Simulation summary

[RPBE ΔSCF on r²SCAN+rVV10 geometries] pristine rhodium (111) substrate, surface Rh atom (bonded to 9 Rh, and to C and Co of the adsorbate; 0.2 Å above the adsorbate-free surface's top heavy atom; one of 2 alike) beside reacted Co(CO)3(NO) (split into C2CoNO3 (on Rh) and CO (on Rh)), coverage 1.01 per nm² (remark: its lab check passed, but had no case like this; other products may be lower): Rh 3d5/2 binding energy (referenced to the Fermi level, calibrated to one measured line) = 307.36 eV, Rh 3d5/2 CLS relative to the substrate component = 0.14 eV